Simulation summary

| formula | space group | functional | remark | mixing enthalpy with respect to I-42d KGaTe2 and I-42d KInTe2 [meV/atom] |
|---|---|---|---|---|
| K2InGaTe4 | I-4, tetragonal | HSE06 | doubtful: the cell and its end members may not have kept one structure | 1.091 |